First-principles data

1. N2 Nb1 Sc1 (11-20) [P6_3/mmc, No. 194], 4.6 Å thick film: mBEEF (remark: doubtful: it includes the strain energy of another functional's geometry) E_surf 2.78 J/m^2
2. Co3 Rh1 (0001) [P6_3/mmc, No. 194], 6.1 Å thick film: HSE03 (remark: doubtful: it includes the strain energy of another functional's geometry) E_surf 1.19 J/m^2
3. In1 Pd2 Zr1 (110) [P4/mmm, No. 123], 7.2 Å thick film: PET-MAD-S 1.6 (machine-learned potential) E_surf 1.17 J/m^2
4. Hf1 N2 O1 Zr1 (100) [I4mm, No. 107], 6.0 Å thick film: LDA (remark: doubtful: it includes the strain energy of another functional's geometry) E_surf 1.38 J/m^2